Simulation summary

[ωB97X-D3(BJ)] gaseous Si2H5Cl⁻, doublet, anion of: chlorodisilane: Hirshfeld group charge of SiH3 = -0.32 e, Hirshfeld group charge of SiH2 = -0.25 e, stockholder (Hirshfeld) charge on Cl = -0.43 e, Hirshfeld spin population on the SiH3 group = 0.29, Hirshfeld spin population on the SiH2 group = 0.53, Hirshfeld N_α − N_β for the Cl atom = 0.18
[r²SCAN+rVV10] fluorinated β-Ga2O3(010), with 11.6 F per nm², ligand transfer F* + Hhfac → hfac* + HF, which hands hfac to a top Ga atom (originally bonded to 3 F and 2 O), 1.37 nm² cell (remark: the surface is metastable, as it has a lower form): O-Ga separation at the saddle point (bond formed in the reaction) = 1.95 Å, H-F separation at the saddle point (bond formed in the reaction) = 1.03 Å, r(H-O) at the TS, bond broken = 1.38 Å, lower-bound estimate of the imaginary harmonic frequency at the transition state = 107 cm-1
[r²SCAN on HSE06 geometries] hexagonal lanthanum(III) oxide, aluminum on the lanthanum site, Q = +1, S = 1/2, point group ~Cs: total spin-up minus spin-down population of the Al atoms = 0.00 electrons, total spin-up minus spin-down population of the La atoms = -0.01 electrons, total spin-up minus spin-down population of the O atoms = 1.01 electrons
[DFT-LDA] anatase polymorph of TiO2 with 2 O-site vacancies and substitution of 4 Ti by In per 8 formula units, lowest-energy configuration found, relaxed to zero stress, space group C2/m, parent anatase axes with a ≤ b (remark: the same calculation in r2SCAN+rVV10 missed its lab check; the anatase cell is partly reconstructed): polar soft-mode frequency ω_SM along a = 139 cm-1, wavenumber of the soft transverse optical phonon polarised along b = 244 cm-1, soft-mode wavenumber along c = 258 cm-1, soft-mode fraction of the ionic dielectric constant along a = 0.16, soft-mode fraction of the ionic dielectric constant along b = 0.19, Δε_soft/ε_ion along c = 0.17
[r²SCAN on r²SCAN+rVV10 geometries] vitreous LaAlO3, reaction La-O + NH3 → La-NH2 + H-O of one molecule with one La-O bond, single 2.28 Å bond picked for low TS energy, attacked La 6-fold coordinated by O, leaving O 3-fold coordinated by La with its other bonds at 103° and 114° to this one (remark: the same calculation in r2SCAN+rVV10 missed its lab check on reaction energies; a learned potential made the glass; other bonds change too; the search is unsure in glasses with a metal; the attacked bond doesn't fully break): energy change on reaction, starting from the free gas and the gas-free glass (negative when favoured) = -0.18 eV
[CCSD(T)//ωB97X-D3(BJ)] the gas-phase dissociative electron attachment e⁻ + CoF4 → CoF3 + F⁻ (remark: not checked against measurements; some of this molecule's thresholds have a large triples correction): 0 K thermochemical threshold energy = -1.63 eV
[HSE06-D3(BJ)//r²SCAN+rVV10] otherwise hydrogen-covered In0.25Ga0.75N(0001) surface, reaction NH2* + H* → NH3(g) (recombinative desorption) at two neighbouring top atoms (Ga-NH2 and Ga-H), H on 3 of every 4 surface atoms, 1.11 nm² slab cell (remark: r2SCAN+rVV10 missed its lab check on barriers; one random arrangement of the alloy): ΔE‡ = 1.44 eV, reverse reaction barrier relative to the adsorbed product state = 0.56 eV, max(E_j − E_i) over all states i and later states j of the reaction path, including the desorbed state = 2.66 eV
[RPBE//rev-vdW-DF2] CHC(O)O/Ru(10-11) (remark: the same calculation in rev-vdW-DF2 missed its lab check): formation energy w.r.t. CH4(g) + H2O(g) + H2(g) = 3.26 eV